Calculated properties

compound  case  functional  remark  shortest bond from adsorbate Cl to surface Zr [Å]  largest change in Si-Cl bond length on adsorption [Å]
SiMe3Cl adsorbed on hydroxylated monoclinic ZrO2(-111), with 4.5 bridging OH per nm²  coverage 0.75 per nm², intact  r2SCAN+rVV10  at best metastable, as a reacted form is lower in r2SCAN+rVV10  3.04  0.023